Computed values

* HoLiO2 (P21/c): r²SCAN conduction-band effective mass 0.47 m₀